Computed values

Within HSE06 at r²SCAN's lattice, B on Si's site next to interstitial Fe in diamond cubic Si [Fd-3m] (charge +1, Cs but nearly C3v symmetry) is found to have a mean distance from B to 4 Si neighbours (for the defect's B, 64-site cell, one k-point) of 2.148 Å.